Within r2SCAN+rVV10, GeSi3O8 [P3m1, trigonal] is found to have an enthalpy of formation of -2.65 eV/atom.

HfZrSn2O8 [P2, monoclinic] was studied in LDA (remark: doubtful: it includes the strain energy of another functional's geometry), where its enthalpy of formation equals -2.91 eV/atom.

Within PBE+D3(BJ), 3C-AlN (remark: doubtful: it includes the strain energy of another functional's geometry) is found to have an enthalpy of formation of -1.47 eV/atom. Experimentally, AlN (wurtzite, P63mc) has a formation enthalpy of -318.4 kJ/mol (300 K).

spinel CdIn2O4 [Fd-3m, cubic] was studied in MACE-MPA-0 (machine-learned potential), where its enthalpy of formation equals -1.61 eV/atom.